Simulation summary

## bare NiO(100), ligand transfer O* + CCl4 → O-CCl3* + Cl*, which hands Cl to a top Ni atom (originally bonded to 5 O), 1.38 nm² cell
RPBE//r²SCAN+rVV10 results
remark: not checked against measurements; other bonds change too
ΔE_rxn (separated reactants → product): -0.96 eV

## splitting of surface-bound ScCl3 into surface-bound ScCl2 and Cl on the Al/Sc-terminated (111) face of Al3Sc already carrying 8.6 CH3 adsorbates per square nanometer, 1.16 nm² cell
harmonic transition-state theory on rev-vdW-DF2 results
remark: this method missed its lab check on clean surfaces' barriers; the layer rearranges into a higher form than its reference, and a lower one may exist; only an estimate, as no saddle converged; may be too fast, as any rise to the separated fragments isn't counted
log10 of the rate constant of the forward reaction in s⁻¹ at 200 °C: -5.5
log10 of the rate constant of the forward reaction in s⁻¹ at 300 °C: -2.5
log10 of the rate constant of the forward reaction in s⁻¹ at 400 °C: -0.3

## monoclinic HfO2 (P21/c), C on O's site next to S on O's site, charge -1, spin 1/2, on the O site with 4 Hf at a mean 2.20 Å and the O site with 3 Hf at a mean 2.08 Å, about C1 symmetry, nucleus: S with 4 Hf at 2.37 to 3.02 Å, 1 C at 2.39 Å and 1 O at 2.70 Å, part of the defect, 2.39 Å from the atom with the most spin
r²SCAN on HSE06 geometries results
remark: this charge is never the stable one
spin-up minus spin-down electron count in the atom's Voronoi cell: 0.208 electrons

## bare TiN(100) surface, Zn atom (bonded to Ti of the surface) of the adsorbed product of the step ZnEt* → Zn* + Et* (earlier: ZnEt2 dissociates at its bond to Et), coverage 0.86 per nm²
PBEsol ΔSCF on r²SCAN+rVV10 geometries results
remark: its lab check passed, but had no case like this; its calibration, in a metal, may not carry over; the product may have lower forms
binding energy of the Zn 2p3/2 photoemission line (zero at the Fermi level, calibrated using one measured line): 1022.34 eV

## bare Mo(110), C atom (bonded to 3 C and Ru; one of 2 alike) of intact adsorbed (2,4-dimethylpentadienyl)(ethylcyclopentadienyl)ruthenium, coverage 0.89 per nm²
r²SCAN ΔSCF on r²SCAN+rVV10 geometries results
remark: its lab check passed, but had no case like this; partly dissociated, with a bond stretched by over 18%
binding energy of the C 1s photoemission line (zero at the Fermi level, calibrated using one measured line): 284.88 eV

## argutite (GeO2), As_Ge-As_Ge complex, in its lowest form at each charge
DD-r²SCAN results
remark: not checked against measurements
V_rel (q = 0): 8.8 Å³
strain derivative of the formation energy in charge state 0 under tensile biaxial strain in the (001) plane: -128 meV/%
dE_f/dε (uniaxial stress ∥ [100], tensile ε > 0, q = 0): -34 meV/%

## gaseous RhH(hfac)Cl(CO)2, hfac: hexafluoroacetylacetonate
ωB97X-D3(BJ) results
molecular dipole moment: 4.83 D

## α-cristobalite SiO2(101) surface with 4.9 single silanol groups per nm², band of the bend of OH bonded to Mg and Si (mixed with the Si-O stretch of OH bonded to Mg and Si; the lower in wavenumber of 2 such; one mode per cell) at the reacting site after the step Mg-O-H* + HfCl4 → Mg-O-HfCl3* + HCl (earlier: MgCp2 binds at O-H and loses Cp as CpH, then H2O replaces the grafted group's Cp with OH, releasing CpH), 1.6 nm² cell
r²SCAN+rVV10 results
remark: such values missed their lab check in r2SCAN+rVV10; the product may have lower forms
harmonic wavenumber: 952 cm^-1

## dissociation RuCl4* → RuCl3* + Cl* on the mixed Ru/Si-terminated RuSi(110) surface (CsCl structure) precovered with 16.5 Ru atoms per nm², 0.97 nm² cell
harmonic transition-state theory on RPBE//rev-vdW-DF2 results
remark: the program warned about an electronic state; an adsorbed state may be short-lived; it may split as it lands; may be too fast, as any rise to the separated fragments isn't counted
log10 of the rate constant of the forward reaction in s⁻¹ at 200 °C: 12.3
log10 of the rate constant of the forward reaction in s⁻¹ at 300 °C: 12.4
log10 of the rate constant of the forward reaction in s⁻¹ at 400 °C: 12.5

## the reaction Al(CH3CH(CH2)CH3)3* → Al(CH3CH(CH2)CH3)2* + CH3CH(CH2)CH3* on Al-terminated RuAl(100) precovered with 1.9 acac per nm², 1.61 nm² cell, acac: acetylacetonate
harmonic transition-state theory on rev-vdW-DF2 results
remark: this method missed its lab check on clean surfaces' barriers; the barrier may be too high, as the path starts above the reactants' lowest state; any barrier to entering the layer is left out; only an estimate, as no saddle converged; may be too fast, as any rise to the separated fragments isn't counted
log10 of the reactive sticking coefficient at 300 °C, neglecting site blocking by the layer: -2.1

## a Si dangling bond (backed by two Ge and one O) near the interface of HfO2/SiO2 on Si0.75Ge0.25(001) strained to Si, 0.4 Å into the Si0.75Ge0.25 from interface 4, the lower (001) face of Si0.75Ge0.25 against SiO2, total charge 0, reaction: Si-F → bare Si + F in a nearby bond
r²SCAN + transition-state theory with a kT/h prefactor results
remark: one path at one site in one model; the bonds that change differ from those named; not checked against measurements
log₁₀ k₊ (k₊ in s⁻¹) at 125 °C: -18.6
log₁₀ k₊ (k₊ in s⁻¹) at 400 °C: -5.5
lg k_r at 125 °C, k_r in s⁻¹: 4.3
lg k_r at 400 °C, k_r in s⁻¹: 8.1

## cubic SrTiO3 (Pm-3m), Mn on Sr's site
r²SCAN with HSE06 band edges results
remark: less sure for a partly filled d or f shell; the host's gap is unsure; this method missed its lab check
(+1/+2) defect level above the top of the valence band: 1.42 eV
(+1/+2) defect level below the bottom of the conduction band: 1.91 eV
(0/+1) defect level above the top of the valence band: 2.13 eV
(0/+1) defect level below the bottom of the conduction band: 1.20 eV

## TiSi2O6 (amorphous), reaction Ti-O + NH3 → Ti-NH2 + H-O of one molecule with one Ti-O bond, lowest found in a search over such bonds
PBE0-D3(BJ) on r²SCAN+rVV10 geometries results
remark: the same calculation in r2SCAN+rVV10 missed its lab check on reaction energies; a learned potential made the glass; the search is unsure in glasses with a metal
E(product) − E(empty glass) − E(free molecule): -1.09 eV

## unmodified platinum (111), ordered monolayer of the alkyne C10H18 (R-C≡CH → RCC* + ½ H2, R = octyl), 3.75 molecules per nm², 1 per cell
optB88-vdW on rev-vdW-DF2 geometries results
remark: this kind of calculation missed its lab check; such changes were mostly too negative; noisy by about 0.05 eV
ΔWF upon coating: -2.32 eV

## a-In–Ga–Zn–O with cation ratio In:Ga:Zn = 3:2:1, Zn atom (neighbours O at 1.98, 1.99, 2.01 and 2.01 Å; nearest metal Ga at 3.29 Å; 2.78 Å from the defect) at interstitial H (charge +1; as a hydroxyl; nearest metals Ga at 2.5 Å, In at 2.7 Å, Zn at 2.8 Å, Ga at 3.1 Å and In at 3.1 Å)
r²SCAN results
remark: not checked against measurements; a learned potential made the glass; includes a lasting rearrangement of the glass; without the cell's charged background, about 0.2 eV higher per unit of positive charge; with the core hole its sign may differ
Zn 1s XPS binding energy shift (initial-state approximation) referenced to the mean of all Zn sites in the defect-free film: 0.17 eV
change in the atom's initial-state Zn 1s binding energy on introducing the defect: 0.56 eV

## Ga3AlP4 (P-43m), Ta on Ga's site, an ordered alloy
r²SCAN results
net atomic charge of Ta from Bader analysis, defect charge state +2: 1.76 e
net atomic charge of Ta from Bader analysis, defect charge state +1: 1.61 e
net atomic charge of Ta from Bader analysis, defect charge state 0: 1.42 e

## amorphous In-Ga oxide (In:Ga = 1:5), Ga atom (bonded to 5 O; 3.97 Å from the defect) at an O vacancy (charge +2; the missing O was bonded to 1 In and 2 Ga; nearest metals Ga at 2.2 Å, In at 2.3 Å, Ga at 2.7 Å, Ga at 2.9 Å and Ga at 3.3 Å)
r²SCAN results
remark: such values missed their lab check; a learned potential made the glass
C_Q(⁷¹Ga): -8.3 MHz
EFG asymmetry parameter η: 0.79

## organosilica glass (SiCOH) with Si:CH3 = 3:1 (model composition Si30C10O55H30), reaction Si-CH3 + CH3OH → Si-OCH3 + CH4 of one molecule with one Si-CH3 bond, at the bond with the lowest transition state found
r²SCAN on r²SCAN+rVV10 geometries results
remark: barely checked against measurements; the glass is a bond-switching model; probably about 0.2 eV too low, to judge by coupled cluster on molecules
reaction barrier measured from the molecule's most stable state beside the bond: 1.79 eV

## hexagonal La2O3, Y_La-O_i complex, charge -1, spin 1/2, about Cs symmetry, nucleus: La with 7 O at 2.35 to 2.73 Å, 3.93 Å from the atom with the most spin
HSE06 results
remark: this charge is never the stable one; the isotropic part lacks core polarization
smallest-magnitude principal value of the HFC tensor A(¹³⁹La): 12.3 MHz
intermediate-magnitude principal value of the ¹³⁹La hyperfine tensor: 12.8 MHz
principal ¹³⁹La hyperfine coupling of largest magnitude: 44.1 MHz

## polar orthorhombic ZrO2 (space group Pca2_1) with 3.12% of the cations replaced by Zn and 3.12% by W, stress-free, one quasi-random Zr30ZnWO64 cell, uniform polarization reversal through the tetragonal structure
r²SCAN+rVV10 results
V/N_cation at the transition state: 33.95 Å³
calculated band-gap energy (at the transition state): 3.1 eV

## gaseous FeCpEt(CO)2, name: dicarbonyl(cyclopentadienyl)(ethyl)iron
PBE0-D3(BJ)//ωB97X-D3(BJ) results
remark: not checked against measurements
vertical ionization energy: 7.46 eV
adiabatic ionization energy: 7.17 eV
vertical electron detachment energy of the anion: 0.95 eV

## dissociation of adsorbed Ir(acac)(CO)2 into Ir(acac)(CO)* and CO* on iridium(111) bearing a C2H5 precoverage of 5.0 nm⁻², 1.61 nm² cell, acac: acetylacetonate
harmonic transition-state theory on optB88-vdW//rev-vdW-DF2 results
remark: the same calculation in rev-vdW-DF2 missed its lab check on clean surfaces' barriers; may be too fast, as any rise to the separated fragments isn't counted
log10 of the rate constant of the forward reaction in s⁻¹ at 200 °C: 11.0
log10 of the rate constant of the forward reaction in s⁻¹ at 300 °C: 11.3
log10 of the rate constant of the forward reaction in s⁻¹ at 400 °C: 11.6
log10 of the reactive sticking coefficient at 300 °C, neglecting site blocking by the layer: 0.0

## the reaction Me-amd* → CH3NC(CH3)NCH2* + H* on Al-terminated NiAl(100), Me-amd: N,N'-dimethylacetamidinate
harmonic transition-state theory on optB88-vdW//rev-vdW-DF2 results
remark: the same calculation in rev-vdW-DF2 missed its lab check on barriers
log10 of the rate constant of the forward reaction in s⁻¹ at 200 °C: 6.3
log10 of the rate constant of the forward reaction in s⁻¹ at 300 °C: 7.4
log10 of the rate constant of the forward reaction in s⁻¹ at 400 °C: 8.2
log10(k_rev/s⁻¹) at 300 °C, per site at unit coverages: 4.1

## gaseous NbCl5(OMe2), name: pentachloro(dimethyl ether)niobium
G0W0@ωB97X-D3(BJ)//ωB97X-D3(BJ) results
remark: not checked against measurements
binding energy of the occupied level numbered 13 from the HOMO, degenerate sets counted once: 15.3 eV
binding energy of the occupied level numbered 14 from the HOMO, degenerate sets counted once: 17.5 eV
binding energy of the occupied level numbered 15 from the HOMO, degenerate sets counted once: 17.5 eV
binding energy of the occupied level numbered 16 from the HOMO, degenerate sets counted once: 17.9 eV
binding energy of the occupied level numbered 17 from the HOMO, degenerate sets counted once: 22.6 eV
binding energy of the occupied level numbered 18 from the HOMO, degenerate sets counted once: 24.4 eV

## wurtzite AlN (P63mc, no. 186), W_Al center, charge +1, spin 1, about C3v symmetry, nucleus: N with 3 Al at 1.90 to 1.92 Å and 1 W at 1.97 Å, 1.97 Å from the atom with the most spin, mean of 3 alike
DD-PBE0 on HSE06 geometries results
isotropic hyperfine parameter A_iso of ¹⁴N: -1.61 MHz
nitrogen-14 anisotropic hyperfine parameter (A∥ − a)/2: 1.52 MHz
¹⁴N nuclear quadrupole coupling constant: -0.48 MHz
spin-up minus spin-down electron count in the atom's Voronoi cell: 0.085 electrons

## O-vacancy defect near the interface of an amorphous ZrO2 film on amorphous SiO2, 0.3 Å into the amorphous ZrO2 from interface 1
TASK results
remark: one site in one model; a metastable level in HSE06; a lower structure may be missing; the same calculation in HSE06 missed its lab check
E(+2/+1) − E_V, with E_V of amorphous ZrO2: 4.00 eV

## the aqueous conversion of [TiO(H3SiO4)2(OH)2]²⁻ (distorted square pyramidal, singlet, ligand bound by 2 O, protonated at O ×6) to [TiO(H2SiO4)(H3SiO4)(OH)]²⁻ (tetrahedral, singlet, ligand bound by 2 O, protonated at O ×5), balanced by liquid water; ligand, in any protonation state: silicate
ωB97M-V/SMD//B3LYP-D4 with no outer waters results
remark: not checked against measurements
standard ΔG at 25 °C: -1.1 kJ mol⁻¹

## amorphous Al2O3 between Mo(110) electrodes with 6.2 more O per nm², O atom (bonded to 3 Al at 1.73 to 1.90 Å; bonded to the added Al; 2.8 Å into the amorphous Al2O3 from the electrode's outer plane) at Al on Mo's site (1.0 Å outside the electrode's outer plane) in a stack
LAK ΔSCF on r²SCAN geometries results
remark: atoms' shifts narrowly missed their lab check; one small model of the interface; the stack has a lower, rebuilt form; the shift's zero is unsure by a few tenths of an eV
O 1s BE shift (reference: mean peak position in defect-free amorphous Al2O3, 3–5.5 Å from the metal): -0.42 eV

## the gas-phase oxidative addition Ru(Me-amd)2(CO) + Si2H6 → Ru(Me-amd)2(SiH3)2(CO), Me-amd: N,N'-dimethylacetamidinate
ωB97X-D3(BJ) results
molar activation entropy from infinitely separated reactants along the singlet reaction path at 1 bar and 298 K: -189.0 J/(mol K)
zero-point vibrational energy contribution to the enthalpy of activation from separated reactants along the singlet path: 9.1 kJ mol⁻¹

## a-In–Ga–Zn–O with cation ratio In:Ga:Zn = 10:1:1, Zn atom (bonded to 4 O and 1 H; to 4 O without the defect; 1.97 Å from the defect) at an O vacancy holding one H (charge +1; as H on metal; the missing O was bonded to 1 In, 1 Ga and 1 Zn; nearest metals Ga at 1.8 Å, Zn at 2.0 Å, In at 2.2 Å, In at 3.3 Å and In at 3.7 Å)
HSE06 on r²SCAN geometries results
remark: such values missed their lab check; a learned potential made the glass; the structure isn't a minimum in HSE06
nuclear quadrupole coupling constant C_Q of ⁶⁷Zn: 29.0 MHz

## adsorbed CF2 on bare amorphous Al2O3, coverage 0.90 per nm², intact
HSE06-D3//r²SCAN+rVV10 results
remark: not checked against measurements; one small patch, and a learned potential made the glass; at best metastable, as a reacted form is lower in r2SCAN+rVV10
ΔE_ads (negative means binding): -1.71 eV

## the reaction Rh(CH2CHCH2)2* + H* → Rh(CH2CHCH2)* + CH3CHCH2* on Rh(100)
RPBE//rev-vdW-DF2 results
remark: this method puts whole depositions too far uphill
reaction energy at infinite separation of the adsorbed species: 0.08 eV